First-principles data

crystal	space group	theory	volume [Å3/atom]
NaInGeO4	I-4, #82	SevenNet-l3i5 (machine-learned potential)	17